| Formula | Symmetry | Case | Theory | Remark | Result |
|---|---|---|---|---|---|
| HfMoSb4 | Cm | - | PET-MAD-S 1.6 (machine-learned potential) | - | volume 23.2 Å^3/atom |
| ScSbSe₃ | P2₁/m | - | rVV10 | - | volume 27.1 Å^3/atom |
| MnCo₂Ge | P4/mmm | - | PET-OMat-S (machine-learned potential) | - | G_Hill 87.90 GPa; E_VRH 226.4 GPa; c11 306.4 GPa; c12 73.63 GPa; c13 142.6 GPa; c33 273.3 GPa |
| Zr2Sn | I4/mmm | - | PET-MAD-S 1.6 (machine-learned potential) | - | c44 65.33 GPa; Poisson's ratio νH in the Hill approximation 0.391 |
| Ta₃Mo₃C₄ | P4mm | Ta(Mo) (q = 0) (site 1 of 3), 40-atom supercell | DFT (r2SCAN) | - | electronic density of states near the Fermi level (within about 0.4 eV) 0.452 states/eV per atom |
| Hf4ZrS10 | P-3m1 | V substituting for Hf (site 1 of 2), 1 in 12 | vdW-DF-C09 | - | net spin magnetic moment per cell 1 μ_B; highest spin moment of any atom 1.097 μ_B |
| Ag2SeS3 | Cc | - | MS1 | - | effective mass of electrons 0.46 mₑ |
| Fe₄PtNi | Pmmm | (110) facet, film 8.3 angstroms in thickness | DFT (r2SCAN) | - | electron work function 4.78 eV |
| MoCo₃ | Pmmn | - | DFT (r2SCAN) | - | lattice parameter a 4.085 Å; length of lattice vector b 5.069 Å; lattice parameter c 4.399 Å; volumetric mass density 9.944 g/cc; average nearest-neighbour interatomic distance 2.486 Å; min. internuclear distance 2.475 Å |
| Ca3PdIn3Sn2 | P-62m | - | DFT (PBEsol) | without LO-TO splitting | highest Γ-point phonon frequency 192 1/cm |
| Ti2Ta | P6/mmm | (10-11) surface, 6.8 Å film | r2SCAN+SOC | doubtful: it includes the strain energy of another functional's geometry | γ_surf 2.26 J/m^2 |
| Cr₃Ni | Pm3̄n | Pt(Ni), 1-in-8 replacement | hybrid DFT (HSE06) | doubtful: the cells may differ in a second way, such as a distortion that only some of them made, so their differences needn't come from the stated change | electronic density of states near the Fermi level (within about 0.4 eV) 0.853 states/eV per atom |
| La₂Au₂Ga | P4/mbm | (100) facet, film 7.9 angstroms in thickness | hybrid DFT (HSE06) | doubtful: it includes the strain energy of another functional's geometry | γ_surf 0.91 J/m^2 |
| LuSeO₃Cl | Pnma | (010) facet, film 3.4 angstroms in thickness | MACE-MPA-0 (machine-learned potential) | - | γ_surf 0.51 J/m^2 |
| Sc₄BiSb₂ | I4̄2d | Scᵢ (q = 0), 28-atom host supercell, chemical potentials taken from the elemental phases | DFT (PBEsol) | - | ΔEf 2.55 eV |
| Ir₄Ni | I4/m | (100) facet, film 8.9 angstroms in thickness | hybrid DFT (HSE06) | - | electron work function 5.04 eV |
| LiY | Cmmm | - | RPA@r2SCAN | doubtful: it includes the strain energy of another functional's geometry | mixing enthalpy (reference states: Li and Y, both in space group P63/mmc) 135.0 meV/atom |
| CuAu-type CuInS₂ | - | Re(In), 1-in-8 replacement | N12 | doubtful: it includes the strain energy of another functional's geometry | substitution energy E_sub 2.90 eV |
| Fe₄CoGa₂ | R3̄m | (0001) facet, film 17.4 angstroms in thickness | hybrid DFT (HSE06) | - | electronic density of states near the Fermi level (within about 0.2 eV) 0.360 states/eV per atom; spin polarization near the Fermi level -28.44 %; highest spin moment of any atom 3.228 μ_B |
| MgMn₂O₈ | P3̄m1 | 2D slab, 2L | rVV10 | doubtful | reciprocal of the direction-averaged inverse hole effective mass 2.130 mₑ |
| Sc₂In₂Al₂GaN₇ | Cm | - | DFT (PBEsol) | - | effective mass of electrons 1.01 mₑ |
| SrCa6Mg2 | P4/mmm | Cd substituting for Ca (site 2 of 3), 1 in 24 | r2SCAN+SOC | - | electronic density of states near the Fermi level (within about 0.4 eV) 0.998 states/eV per atom |
| chalcopyrite-type ZnSiP₂ | - | Rh(Zn), 1-in-8 replacement | GAM | doubtful | net spin magnetic moment per cell 0.325 μ_B; highest spin moment of any atom 0.125 μ_B |
| Y₂CI₂ | P3̄m1 | - | SevenNet-l3i5+D3(BJ) (machine-learned potential) | - | volume 26.3 Å^3/atom |
| RbTlBr₃ | R3̄ | Cs(Rb), 1-in-6 replacement | DFT (PBEsol) | - | calculated largest eigenvalue gap in the neighborhood of the Fermi level 1.450 eV; calculated HOMO-LUMO gap 0.655 eV |
| LaRuNAs | P4/nmm | (100) facet, film 4.0 angstroms in thickness | r2SCAN+SOC | - | electron work function 3.13 eV |
| CaAg₈Zn₄ | C2/m | Caᵢ (q = 0), 26-atom host supercell, chemical potentials taken from the elemental phases | hybrid DFT (HSE06) | doubtful: it includes the strain energy of another functional's geometry | ΔEf 2.67 eV |
| BaTiN₂ | P4/nmm | V(N) (q = 0) (4-fold site), 32-atom host supercell, chemical potentials taken from the elemental phases | DFT (r2SCAN) | - | ΔEf 3.17 eV |
| RuCo₂Cu | I4̄m2 | (100) facet, film 5.3 angstroms in thickness | DFT (PBEsol) | - | electronic density of states near the Fermi level (within about 0.2 eV) 1.502 states/eV per atom; spin polarization near the Fermi level -32.69 %; highest spin moment of any atom 1.788 μ_B |
| Tl2InTiCl6 | R-3 | Mn substituting for Ti, 1 in 4 | HSE12 | doubtful: the k-mesh, or the interpolation on it, may be too coarse | calculated largest eigenvalue gap in the neighborhood of the Fermi level 2.084 eV; calculated HOMO-LUMO gap 0.449 eV |
| KVS₂O₈ | C2/m | - | mBEEF | - | highest spin moment of any atom 1.927 μ_B |
| Ga2GeO5 | Pnnm | C substituting for Ga (5-fold site), 1 in 8 | PBEsol+D3 | doubtful: it includes the strain energy of another functional's geometry | substitution energy E_sub 5.28 eV |